Simulation summary

We ran r2SCAN on Ni substituting for Al at the coincidence interface of NiAl(110) with Si-terminated 3C-SiC(111) (one antisite atom per 1.16 nm², matched at 10:14 surface cells, rotated by 10.9°, SiC strained by 1.4% and -0.6%) (remark: this method missed its lab check; an idealized interface, with no sites tried inside the SiC) and found that its Rice–Wang ΔW_sep per antisite atom, antisite on the NiAl fracture surface (negative = embrittling) is 0.37 eV and its work-of-separation change per unit area with the antisite atom on the NiAl fracture surface is 0.05 J m⁻².

When Al substituting for Ni at the coincidence interface of NiAl(110) with Ta-terminated WC-type TaN(0001) (one antisite atom per 1.51 nm², matched at 13:20 surface cells, rotated by 16.1°, TaN strained by 1.5% and -0.6%) is calculated with r2SCAN (remark: this method missed its lab check; an idealized interface, with no sites tried inside the TaN; the host has moments that may be an artifact; the conductor would break within itself first), the Rice–Wang ΔW_sep per antisite atom, antisite on the NiAl fracture surface (negative = embrittling) is -0.30 eV and the work-of-separation change per unit area with the antisite atom on the NiAl fracture surface is -0.03 J m⁻².